Computed values

TiVO4 (space group Imm2), (010) slab, 3.8 Å film by hybrid DFT (HSE06) (remark: doubtful) -> conduction band minimum below the vacuum level 4.24 eV
Al4NP3 (space group Amm2), neutral nitrogen monovacancy, 32-atom cell, from the pure elements by mBEEF (remark: doubtful: it includes the strain energy of another functional's geometry) -> defect formation energy 3.75 eV
vacancy-ordered double perovskite rubidium hexabromopalladate(IV) (space group Fm-3m), (110) slab, 10.9 Å film by DFT (r2SCAN) -> ionization potential 6.65 eV
SrPo (space group Fm-3m), (110) surface, 11.9 Å film by hybrid DFT (HSE06) -> surface formation energy 0.56 J m-2
TiSn4S2Se8 (space group P3m1), neutral sulfur antisite on the selenium site (site 2 of 8), 60-atom cell by HSE06+D3(BJ) (remark: doubtful: the cells may differ in a second way, such as a distortion that only some of them made, so their differences needn't come from the stated change) -> calculated widest gap in the density of states around EF 0.832 eV, calculated energy of the lowest unoccupied state relative to the highest occupied state 0.832 eV
Au3Cu3Ga (space group P63/m), (10-10) slab, 12.5 Å film by DFT (r2SCAN) -> density of states N(E) averaged over approximately EF ± 0.2 eV 0.297 states/eV per atom
Cd5S2Se3 (space group C2), neutral S-on-Se antisite (site 2 of 2), 40-atom cell by optB88-vdW -> calculated widest gap in the density of states around EF 0.716 eV, calculated energy of the lowest unoccupied state relative to the highest occupied state 0.716 eV
Y5Ir4Ni (space group P4/mmm), (110) slab, 7.1 Å film by DFT (r2SCAN) -> surface formation energy 1.45 J m-2
Sr3Sn2O7 (space group Cmcm), strontium-site bismuth (5-fold site), 1 in 6 by DFT-PBEsol -> substitution energy E_sub 5.68 eV
Ba2TlPCl2 (space group P-6m2), (11-20) slab, 8.9 Å film by PBE0@PBE -> conduction band minimum below the vacuum level 1.70 eV
LiAgSO4 (space group I-4), (100) slab, 5.1 Å film by MS0 (remark: doubtful: it includes the strain energy of another functional's geometry) -> surface formation energy 0.32 J m-2
WMoAl2N4 (space group P3m1), (11-20) slab, 4.5 Å film by DFT-PBEsol -> conduction band minimum below the vacuum level 3.60 eV
RbNbCl6 (space group R-3), (11-20) slab, 14.1 Å film by N12-SX -> calculated band gap Eg 3.46 eV
Ca3Ni2Sn4 (space group C2/m), tin-site antimony (9-fold site), 1 in 16 by HSE12 -> density of states N(E) averaged over approximately EF ± 0.4 eV 0.339 states/eV per atom
CdSiSb2, (110) slab, about 9 Å thick (on the ordered crystal's own axes) by DFT-PBEsol -> conduction band minimum below the vacuum level 4.44 eV
PbAl2ZrO6 (space group P-3m1), (10-10) slab, 6.0 Å film by r²SCAN+rVV10 -> surface formation energy 0.51 J m-2
BaRuP (space group P4/nmm), (101) slab, 11.2 Å film by hybrid DFT (HSE06) -> density of states N(E) averaged over approximately EF ± 0.2 eV 0.541 states/eV per atom
Ca3Cu4Si2 (space group C2/m), (010) slab, 6.0 Å film by DFT (r2SCAN) -> density of states N(E) averaged over approximately EF ± 0.2 eV 0.682 states/eV per atom
Ag8InGa2 (space group Cm) by DFT-PBEsol -> heat of formation -0.04 eV atom⁻¹
Sr2Ni3AuSb4 (space group C222) by DFT (r2SCAN) -> cell parameter a 6.461 Å, b-axis lattice constant 6.467 Å, c lattice constant 10.40 Å
NbOsSb (space group F-43m), neutral interstitial osmium, 24-atom cell by DFT (r2SCAN) -> greatest distance moved by any host atom 0.091 Å
RbNa2AuO2 (space group Pnnm), Pb substituting for Na, 1 in 16 by DD-RSH-CAM -> calculated widest gap in the density of states around EF 2.135 eV, calculated energy of the lowest unoccupied state relative to the highest occupied state 2.091 eV, total magnetization of the cell 1 μB, maximum site-projected spin moment 0.236 μB
zinc-blende magnesium selenide, magnesium-site manganese, 1 in 27 by hybrid DFT (HSE06) -> cell parameter a 5.953 Å, ⟨dNN⟩ (dopant site, 4-fold coordination) 2.570 Å, relative change in volume per atom -0.050 %
ScHfZr6 (space group P-6m2), neutral hafnium antisite on the zirconium site (site 2 of 2), 24-atom cell, from the pure elements by DFT (LDA) (remark: doubtful: it includes the strain energy of another functional's geometry) -> defect formation energy 0.11 eV
TaMn2Si (space group Fm-3m), Zn substituting for Si, 1 in 8 by hybrid DFT (HSE06) (remark: doubtful: the cells may be in different spin or electronic states, so their differences needn't come from the stated change) -> density of states N(E) averaged over approximately EF ± 0.4 eV 0.252 states/eV per atom, maximum site-projected spin moment 0.962 μB
Ru7Ni3 (space group P-6m2) by MACE-MPA-0 (machine-learned potential) -> heat of formation 0.07 eV atom⁻¹
LaYGa2 (space group P4/mmm), neutral yttrium antisite on the gallium site, 32-atom cell, from the pure elements by DFT-PBEsol -> defect formation energy 1.80 eV
Ga4TaNb3O16 (space group C2) by SG4 (remark: doubtful: it includes the strain energy of another functional's geometry) -> enthalpy of mixing ΔH_mix from the P2/c end members GaTaO4 and GaNbO4 -0.163 meV atom⁻¹
V3Cr (space group P4/mmm), chromium-site iron, 1 in 8 by DFT-PBEsol -> density of states N(E) averaged over approximately EF ± 0.4 eV 1.277 states/eV per atom
Zr4PdAg (space group P4/mmm), neutral zirconium monovacancy (12-fold site), 24-atom cell by MS-B86bl -> density of states N(E) averaged over approximately EF ± 0.4 eV 0.838 states/eV per atom
YCu3Ga2 (space group P63/mmc), (10-10) surface, 7.1 Å film by hybrid DFT (HSE06) (remark: doubtful: it includes the strain energy of another functional's geometry) -> surface formation energy 1.45 J m-2
TaRuFeAl (space group F-43m), neutral Fe-on-Ta antisite, 32-atom cell by DFT (r2SCAN) (remark: doubtful: the moment doesn't fit the electron count, so bands are partly filled on this k-mesh) -> calculated energy of the lowest unoccupied state relative to the highest occupied state 0.000 eV